Calculated properties

According to r²SCAN, Si: silicon with 1 As added and 3 Si removed, in charge state −2, structure 87ce25 has an energy difference ΔE with respect to the starting configuration of -1.04 eV.